First-principles data

compound  theory  remark  point-defect segregation energy from bulk NiSi₂ (negative if exothermic) [eV]
diffusion of the pair of substitutional C and a vacancy on Si sites along the Σ11 (113)[1-10] symmetric tilt grain boundary in fluorite NiSi2  r2SCAN  not checked against measurements; the defect's lowest form includes an antisite, and might come apart  -1.61